Computed values

When BaSrMo2O8 [Pm, monoclinic] (-0.8% biaxial strain in the (100) plane) is calculated with r2SCAN, the minimum optical phonon frequency ω_min at the Γ point (imaginary modes negative) is 46.01 cm^-1.

When InNbCu4 [F-43m] is calculated with HSE06, the minimum optical phonon frequency ω_min at the Γ point (imaginary modes negative) is 91.10 cm^-1.

When InAl3PSb3 [Pmm2, orthorhombic] is calculated with PBEsol, the minimum optical phonon frequency ω_min at the Γ point (imaginary modes negative) is 38.49 cm^-1.

When BaSrNBr [R3m] is calculated with vdW-DF, the minimum optical phonon frequency ω_min at the Γ point (imaginary modes negative) is 71.92 cm^-1.